First-principles data

According to DFT (r2SCAN), the (100) surface of Zn2GeO4 (space group Pnma) has a surface energy of 0.93 J/m². According to DFT (r2SCAN), the (015) surface of Sc3Ni4Ge4 (space group Immm) (no spin) has a surface energy of 1.61 J/m². According to DFT (r2SCAN), the (103) surface of SrAg6Sn2 (space group P4/mmm) has a surface energy of 0.73 J/m². According to DFT (r2SCAN), the (10-11) surface of kappa-phase Zr9Mo4Co (no spin) has a surface energy of 2.08 J/m². According to r2SCAN+rVV10, the (113) surface of Ba3Bi5 (space group Fdd2) has a surface energy of 0.55 J/m². At the DFT (r2SCAN) level, the (01-12) surface of CoSnF6 (space group R-3) (remark: may be polar) shows a surface energy of 1.07 J/m². At the DFT (r2SCAN) level, the (112) surface of CaCu2Si2 (space group I4/mmm) shows a surface energy of 1.22 J/m². At the DFT (r2SCAN) level, the (101) surface of LiSrCu (space group Pnma) shows a surface energy of 0.57 J/m². At the DFT (r2SCAN) level, the (10-12) surface of Hf2TiN (space group P6_3/mmc) shows a surface energy of 2.08 J/m². According to DFT (r2SCAN), the (21-30) surface of YInO3 (yttrium indium oxide) (space group P6_3cm) has a surface energy of 1.18 J/m². At the DFT (r2SCAN) level, the (13-3) surface of Hg3Se2S (space group Cc) shows a surface energy of 0.21 J/m². At the r2SCAN+rVV10 level, the (10-13) surface of BaTl2 (space group P6_3/mmc) shows a surface energy of 0.69 J/m². At the DFT (r2SCAN) level, the (312) surface of Nb6InSb (space group Pm-3) shows a surface energy of 2.09 J/m². At the DFT (r2SCAN) level, the (102) surface of Ti4Fe2As3 (space group Amm2) shows a surface energy of 1.54 J/m². At the r2SCAN+rVV10 level, the (110) surface of NaErTi2O6 (space group Pmn2_1) shows a surface energy of 1.57 J/m². According to r2SCAN+rVV10, the (210) surface of Y3AuO (space group Pnma) has a surface energy of 1.49 J/m².